DFT results

We ran PBEsol on HSE06 geometries on a Fe–vacancy defect pair (FeGa–VN) in wurtzite GaN (P6_3mc) (charge +1, spin 5/2, about Cs symmetry, nucleus: Ga with 4 N at 1.94 to 1.96 Å, 3.19 Å from the atom with the most spin, mean of 2 alike) (remark: the isotropic part lacks core polarization) and found that its A_iso(⁶⁹Ga) is 11.4 MHz and its ⁶⁹Ga anisotropic hyperfine parameter b (A∥ = a + 2b) is 1.55 MHz. When CrO⁻ formation through loss of neutral OH in DEA to gaseous CrO(OH) is calculated with ωB97M-V//ωB97X-D3(BJ) (remark: not checked against measurements; a ground state's spin is unsure), the thermodynamic threshold energy at 0 K is 3.36 eV. We ran PBEsol + Boltzmann transport with electron-phonon scattering on SrCu2Ga (R-3m) (remark: the same calculation in r2SCAN missed its lab check) and found that its a-axis phonon-limited resistivity at 295 K is 9.60 μΩ·cm, its c-axis phonon-limited resistivity at 295 K is 63.7 μΩ·cm, its phonon-limited electrical resistivity at 295 K from the direction-averaged conductivity is 13.4 μΩ·cm and its carrier mean free path of the electrons at 295 K, as the ρλ product over the electron-phonon resistivity is 8.09 nm. We ran HSE06 on r2SCAN+rVV10 geometries on an unsupported (010) nanosheet comprising 6 cationic layers of orthorhombic Pca21-Hf0.5Zr0.5O2 (polarization along the c axis, alternating Hf/Zr layers, coverage of 2 HCl per 27 Å² on each surface) (remark: not checked against measurements; sensitive to the arrangement of H) and found that its abs. face-to-face vacuum-level offset is 0.01 eV and its ionisation energy change ΔIE from the bare film (bulk band-edge reference, two-face average) is 1.05 eV. When defective WZ AlN ([V_cation] = 4.17% of cation sites, [V_N] = 4.17% of N sites, mutually compensating) (zero stress, Al46N46 supercell, lowest-energy unconstrained polarization switching path found for 48 formula units) is calculated with r2SCAN+rVV10 (remark: not checked against measurements), the polarisation switching barrier is 53.3 meV per formula unit. We ran LAK on r2SCAN geometries on an O atom (bonded to 2 In and 2 Zn at 1.98 to 2.31 Å) in amorphous In-Ga-Zn oxide (In:Ga:Zn = 2:1:1) (defect-free, quenched sample 4) (remark: such values missed their lab check; a learned potential made the glass; the sign means little, as η is near 1) and found that its ¹⁷O quadrupole coupling constant (C_Q) is 1.21 MHz. We ran hybrid DFT (HSE06) on an O vacancy with added H near the interface of SiO2 on the polar faces of 4H-SiC (0.9 Å into the a-SiO2 from interface 1, (0001) Si face of 4H-SiC in contact with SiO2) (remark: one site in one model; the passivant doesn't stay bonded at the defect) and found that its net spin magnetic moment in charge state -1 is 0.00 Bohr magnetons, its shortest bond length of the H atom, to Si, charge state -1 is 1.463 Å and its IAO partial charge on H (charge state -1) is -0.10 e. When GaCl3 adsorbed on amorphous Al2O3 with 7.2×10¹⁴ OH/cm² (1.11 nm² surface unit cell) is calculated with transition-state theory on ωB97M-V//r2SCAN+rVV10 (remark: not checked against measurements; includes a surface proton's move; one patch of a glass that a learned potential made; the slab has a lower form), the Arrhenius desorption activation energy of the intact molecule at 250 °C is 2.13 eV, the log10[k_des,mol (s⁻¹)] at 150 °C is -8.2, the log10[k_des,mol (s⁻¹)] at 250 °C is -3.3, the log10[k_des,mol (s⁻¹)] at 350 °C is 0.0 and the log10[k_des,mol (s⁻¹)] at 450 °C is 2.3. When CH3CH2CHC adsorbed on Al-terminated Al3Ti(110) is calculated with r2SCAN+rVV10//rev-vdW-DF2 (remark: the same calculation in rev-vdW-DF2 missed its lab check), the ΔE_form (ref. CH4(g) and H2(g)) is 3.91 eV. When wurtzite Al0.75Sc0.25N with Y on 8.33% of the cation sites ((0001) film at +2% biaxial strain, one quasi-random Al32Sc12Y4N48 cell) is calculated with DFT (r2SCAN) (remark: not checked against measurements), the piezoelectrically stiffened longitudinal sound velocity along the c axis is 8.46 km/s. When an In atom (neighbours O at 2.08, 2.10, 2.17, 2.21 and 2.22 Å; nearest metal Zn at 2.92 Å; 1.98 Å from the defect) at an O vacancy (charge +1; the missing O was bonded to 3 In; nearest metals In at 2.0 Å, In at 2.0 Å, In at 2.3 Å, Zn at 3.4 Å and Zn at 3.5 Å) in a-InZnO (In:Zn = 5:1) is calculated with HSE06 on r2SCAN geometries (remark: a learned potential made the glass; it may ionize in a larger cell; this form is never the stable one in HSE06), the s-orbital spin population in the atom's PAW sphere is 0.010 electrons, the p component of the local spin magnetization in the PAW sphere is 0.006 electrons and the d-projected spin population within the atomic PAW sphere is 0.004 electrons. When Al substituting for Ru at the Σ3 (112)[1-10] symmetric tilt grain boundary in CsCl-type RuAl (solute concentration per unit boundary area: 1.15 nm⁻²) is calculated with DFT (r2SCAN), the minimum Al-Ru distance is 2.51 Å, the shortest Al–Al interatomic distance is 2.64 Å, the QTAIM (Bader) atomic charge of the Al solute is 1.28 e and the dilation normal to the GB plane relative to the clean GB is 0.01 Å. When the dissociation of adsorbed AlHI2 into adsorbed AlI2 and H on Cu(111) is calculated with harmonic transition-state theory on RPBE//rev-vdW-DF2, the log10 k_fwd (s⁻¹) at 200 °C is 13.0, the log10 k_fwd (s⁻¹) at 300 °C is 13.1, the log10 k_fwd (s⁻¹) at 400 °C is 13.1, the log10 of the reverse rate coefficient in s⁻¹ per surface site at 300 °C, for unit coverages of the reacting species is 11.7 and the log10 of the reaction probability per incident gas molecule at 300 °C is 0.0. When substitutional Al on the Si site 2.8 Å below the Si/Ti-terminated C54-TiSi2(131) surface (a < b < c setting) is calculated with RPBE on rescaled rev-vdW-DF2 geometries (remark: the same calculation in rev-vdW-DF2 missed its lab check on pure metals), the energy to replace one silicon atom with aluminum using the elemental solids as reservoirs is 0.38 eV and the solute segregation energy (zero at the corresponding site 4.6 Å deep, negative where this site is more stable) is -0.01 eV. When an O atom (bonded to 3 In and 1 Zn; 3.63 Å from the defect) at interstitial H (charge +1; as a hydroxyl; nearest metals Zn at 2.3 Å, In at 2.6 Å, In at 2.7 Å, In at 2.8 Å and In at 2.8 Å) in a-InZnO (In:Zn = 2:1) is calculated with LAK on r2SCAN geometries (remark: such values missed their lab check; a learned potential made the glass), the ¹⁷O quadrupole coupling constant (C_Q) is 3.55 MHz. When polar Pca2₁ HfO2 containing Ca on 3.12% of cation sites together with compensating O-site vacancies on 1.56% of O sites ((111) film, -1% biaxial strain, one Hf31CaO63 SQS) is calculated with DFT (r2SCAN) (remark: not checked against measurements), the theoretical bandgap energy (counting any defect levels) is 4.2 eV.